PET-OMAD-S (machine-learned potential) run on Cd5SnS4Se2 (#164) finished: volume = 21 Å³ per atom
HSE06 run on ordered Cs0.5Na0.5InBr2 (#10) finished: volume = 39 Å³ per atom
OFR2 run on Pt3PdSi2 (#21) finished: volume = 15 Å³ per atom
PET-OMat-S (machine-learned potential) run on Li2CaBr4 (#12) finished: volume = 30 Å³ per atom